Calculated properties

1. an isolated pair of neutral N and Na atoms, lowest electronic state found: scalar-relativistic r²SCAN HOMO eigenvalue at an interatomic distance of 1.3 Å -4.27 eV, HOMO eigenvalue at an interatomic distance of 1.4 Å -3.50 eV, HOMO eigenvalue at an interatomic distance of 1.5 Å -3.29 eV, HOMO eigenvalue at an interatomic distance of 1.6 Å -3.14 eV, HOMO eigenvalue at an interatomic distance of 1.8 Å -2.88 eV, HOMO eigenvalue at an interatomic distance of 2 Å -3.25 eV
2. an isolated pair of neutral H and W atoms, lowest electronic state found: scalar-relativistic r²SCAN HOMO eigenvalue at an interatomic distance of 1.3 Å -4.34 eV, HOMO eigenvalue at an interatomic distance of 1.4 Å -4.44 eV
3. an isolated pair of neutral S and Re atoms, lowest electronic state found: scalar-relativistic r²SCAN HOMO eigenvalue at an interatomic distance of 0.25 Å -3.80 eV, HOMO eigenvalue at an interatomic distance of 0.3 Å -4.52 eV, HOMO eigenvalue at an interatomic distance of 0.35 Å -4.57 eV, HOMO eigenvalue at an interatomic distance of 0.4 Å -4.05 eV, HOMO eigenvalue at an interatomic distance of 0.45 Å -3.99 eV, HOMO eigenvalue at an interatomic distance of 0.5 Å -4.19 eV
4. isolated neutral He–Ga diatomic system, minimum-energy electronic state among those found: scalar-relativistic r²SCAN HOMO eigenvalue at an interatomic distance of 2.2 Å -3.15 eV, HOMO eigenvalue at an interatomic distance of 2.4 Å -3.16 eV, HOMO eigenvalue at an interatomic distance of 2.6 Å -3.16 eV, HOMO eigenvalue at an interatomic distance of 2.8 Å -3.17 eV
5. isolated neutral Mn–Bi diatomic system, minimum-energy electronic state among those found: scalar-relativistic r²SCAN HOMO eigenvalue at an interatomic distance of 2.4 Å -4.07 eV
6. isolated neutral Ti–Tc diatomic system, minimum-energy electronic state among those found: scalar-relativistic r²SCAN HOMO eigenvalue at an interatomic distance of 1.2 Å -2.98 eV, HOMO eigenvalue at an interatomic distance of 1.3 Å -3.09 eV, HOMO eigenvalue at an interatomic distance of 1.4 Å -3.26 eV, HOMO eigenvalue at an interatomic distance of 1.5 Å -3.46 eV, HOMO eigenvalue at an interatomic distance of 1.6 Å -3.68 eV, HOMO eigenvalue at an interatomic distance of 1.8 Å -4.26 eV
7. isolated neutral B–Rb diatomic system, minimum-energy electronic state among those found: scalar-relativistic r²SCAN HOMO eigenvalue at an interatomic distance of 0.9 Å -4.43 eV, HOMO eigenvalue at an interatomic distance of 1 Å -4.32 eV, HOMO eigenvalue at an interatomic distance of 1.1 Å -4.14 eV, HOMO eigenvalue at an interatomic distance of 1.2 Å -3.98 eV, HOMO eigenvalue at an interatomic distance of 1.3 Å -3.87 eV, HOMO eigenvalue at an interatomic distance of 1.4 Å -3.86 eV
8. isolated neutral B–Zr diatomic system, minimum-energy electronic state among those found: scalar-relativistic r²SCAN HOMO eigenvalue at an interatomic distance of 0.9 Å -2.32 eV, HOMO eigenvalue at an interatomic distance of 1 Å -2.50 eV, HOMO eigenvalue at an interatomic distance of 1.1 Å -3.13 eV, HOMO eigenvalue at an interatomic distance of 1.2 Å -3.67 eV, HOMO eigenvalue at an interatomic distance of 1.3 Å -4.03 eV, HOMO eigenvalue at an interatomic distance of 1.4 Å -3.99 eV
9. an isolated pair of neutral He and O atoms, lowest electronic state found: scalar-relativistic r²SCAN HOMO eigenvalue at an interatomic distance of 2 Å -7.84 eV, HOMO eigenvalue at an interatomic distance of 2.2 Å -7.86 eV, HOMO eigenvalue at an interatomic distance of 2.4 Å -7.88 eV
10. isolated neutral In–W diatomic system, minimum-energy electronic state among those found: scalar-relativistic r²SCAN HOMO eigenvalue at an interatomic distance of 2.6 Å -4.06 eV
11. an isolated pair of neutral Ca and La atoms, lowest electronic state found: scalar-relativistic r²SCAN HOMO eigenvalue at an interatomic distance of 0.6 Å -3.00 eV, HOMO eigenvalue at an interatomic distance of 0.7 Å -2.39 eV, HOMO eigenvalue at an interatomic distance of 0.8 Å -3.20 eV, HOMO eigenvalue at an interatomic distance of 0.9 Å -3.17 eV, HOMO eigenvalue at an interatomic distance of 1 Å -2.99 eV, HOMO eigenvalue at an interatomic distance of 1.1 Å -3.00 eV
12. isolated neutral Kr–Ir diatomic system, minimum-energy electronic state among those found: scalar-relativistic r²SCAN HOMO eigenvalue at an interatomic distance of 0.8 Å -3.80 eV, HOMO eigenvalue at an interatomic distance of 0.9 Å -5.63 eV, HOMO eigenvalue at an interatomic distance of 1 Å -5.54 eV, HOMO eigenvalue at an interatomic distance of 1.1 Å -5.19 eV, HOMO eigenvalue at an interatomic distance of 1.2 Å -4.97 eV, HOMO eigenvalue at an interatomic distance of 1.3 Å -4.84 eV
13. isolated neutral Cr–Sn diatomic system, minimum-energy electronic state among those found: scalar-relativistic r²SCAN HOMO eigenvalue at an interatomic distance of 2.2 Å -4.24 eV, HOMO eigenvalue at an interatomic distance of 2.4 Å -4.26 eV
14. an isolated pair of neutral As and Zr atoms, lowest electronic state found: scalar-relativistic r²SCAN HOMO eigenvalue at an interatomic distance of 0.7 Å -4.18 eV, HOMO eigenvalue at an interatomic distance of 0.8 Å -3.76 eV, HOMO eigenvalue at an interatomic distance of 0.9 Å -3.26 eV, HOMO eigenvalue at an interatomic distance of 1 Å -2.75 eV, HOMO eigenvalue at an interatomic distance of 1.1 Å -3.67 eV, HOMO eigenvalue at an interatomic distance of 1.2 Å -3.76 eV
15. an isolated pair of neutral Li and Mo atoms, lowest electronic state found: scalar-relativistic r²SCAN HOMO eigenvalue at an interatomic distance of 1.4 Å -3.60 eV, HOMO eigenvalue at an interatomic distance of 1.5 Å -3.40 eV, HOMO eigenvalue at an interatomic distance of 1.6 Å -3.06 eV, HOMO eigenvalue at an interatomic distance of 1.8 Å -3.62 eV, HOMO eigenvalue at an interatomic distance of 2 Å -3.54 eV, HOMO eigenvalue at an interatomic distance of 2.2 Å -3.51 eV
16. isolated neutral Zn–Mo diatomic system, minimum-energy electronic state among those found: scalar-relativistic r²SCAN HOMO eigenvalue at an interatomic distance of 0.3 Å -3.99 eV, HOMO eigenvalue at an interatomic distance of 0.35 Å -2.76 eV, HOMO eigenvalue at an interatomic distance of 0.4 Å -3.69 eV, HOMO eigenvalue at an interatomic distance of 0.45 Å -4.20 eV, HOMO eigenvalue at an interatomic distance of 0.5 Å -4.32 eV, HOMO eigenvalue at an interatomic distance of 0.6 Å -4.23 eV
17. isolated neutral He–Ba diatomic system, minimum-energy electronic state among those found: scalar-relativistic r²SCAN HOMO eigenvalue at an interatomic distance of 2.4 Å -3.00 eV, HOMO eigenvalue at an interatomic distance of 2.6 Å -3.03 eV, HOMO eigenvalue at an interatomic distance of 2.8 Å -3.06 eV, HOMO eigenvalue at an interatomic distance of 3 Å -3.09 eV, HOMO eigenvalue at an interatomic distance of 3.25 Å -3.11 eV, HOMO eigenvalue at an interatomic distance of 3.5 Å -3.12 eV
18. an isolated pair of neutral Cl and Ag atoms, lowest electronic state found: scalar-relativistic r²SCAN HOMO eigenvalue at an interatomic distance of 2 Å -6.62 eV
19. isolated neutral Li–Al diatomic system, minimum-energy electronic state among those found: scalar-relativistic r²SCAN HOMO eigenvalue at an interatomic distance of 0.6 Å -5.27 eV, HOMO eigenvalue at an interatomic distance of 0.7 Å -5.33 eV, HOMO eigenvalue at an interatomic distance of 0.8 Å -5.34 eV, HOMO eigenvalue at an interatomic distance of 0.9 Å -5.28 eV, HOMO eigenvalue at an interatomic distance of 1 Å -5.15 eV, HOMO eigenvalue at an interatomic distance of 1.1 Å -4.97 eV
20. an isolated pair of neutral Ar and Ta atoms, lowest electronic state found: scalar-relativistic r²SCAN HOMO eigenvalue at an interatomic distance of 2.2 Å -2.91 eV, HOMO eigenvalue at an interatomic distance of 2.4 Å -4.02 eV, HOMO eigenvalue at an interatomic distance of 2.6 Å -4.14 eV, HOMO eigenvalue at an interatomic distance of 2.8 Å -4.26 eV, HOMO eigenvalue at an interatomic distance of 3 Å -4.37 eV, HOMO eigenvalue at an interatomic distance of 3.25 Å -4.49 eV
21. isolated neutral F–Nb diatomic system, minimum-energy electronic state among those found: scalar-relativistic r²SCAN HOMO eigenvalue at an interatomic distance of 0.5 Å -4.71 eV, HOMO eigenvalue at an interatomic distance of 0.6 Å -3.20 eV, HOMO eigenvalue at an interatomic distance of 0.7 Å -3.08 eV, HOMO eigenvalue at an interatomic distance of 0.8 Å -3.17 eV, HOMO eigenvalue at an interatomic distance of 0.9 Å -2.89 eV, HOMO eigenvalue at an interatomic distance of 1 Å -2.51 eV
22. isolated neutral Ti–As diatomic system, minimum-energy electronic state among those found: scalar-relativistic r²SCAN HOMO eigenvalue at an interatomic distance of 0.25 Å -5.04 eV, HOMO eigenvalue at an interatomic distance of 0.3 Å -4.55 eV, HOMO eigenvalue at an interatomic distance of 0.35 Å -4.22 eV, HOMO eigenvalue at an interatomic distance of 0.4 Å -5.64 eV, HOMO eigenvalue at an interatomic distance of 0.45 Å -5.03 eV, HOMO eigenvalue at an interatomic distance of 0.5 Å -4.26 eV
23. isolated neutral S–Ti diatomic system, minimum-energy electronic state among those found: scalar-relativistic r²SCAN HOMO eigenvalue at an interatomic distance of 0.45 Å -3.90 eV, HOMO eigenvalue at an interatomic distance of 0.5 Å -4.51 eV, HOMO eigenvalue at an interatomic distance of 0.6 Å -5.28 eV, HOMO eigenvalue at an interatomic distance of 0.7 Å -5.25 eV, HOMO eigenvalue at an interatomic distance of 0.8 Å -4.69 eV, HOMO eigenvalue at an interatomic distance of 0.9 Å -3.72 eV
24. isolated neutral Ca–Tc diatomic system, minimum-energy electronic state among those found: scalar-relativistic r²SCAN HOMO eigenvalue at an interatomic distance of 2 Å -3.66 eV, HOMO eigenvalue at an interatomic distance of 2.2 Å -3.74 eV